We ran B2GP-PLYP-D3(BJ)//ωB97X-D3(BJ) on the gas-phase dissociative electron attachment e⁻ + ClF4 → ClF3 + F⁻ (remark: not checked against measurements) and found that its thermochemical threshold at 0 K is -2.89 eV.
We ran ωB97M-V//ωB97X-D3(BJ) on electron-impact cracking of SiFBr2I gas to SiBr2I⁺ + F + 2e⁻ (remark: not checked against measurements) and found that its thermochemical threshold at 0 K is 13.76 eV.